First-principles data

With RPBE, we obtain for B solute at the (11-24)[1-100] STGB in hcp Ru (with 1.55 solute atoms per square nanometre) (remark: the same calculation in r2SCAN missed its lab check) a segregation energy from its most stable site in bulk Ru (negative if bound) (most stable site) of -2.11 eV.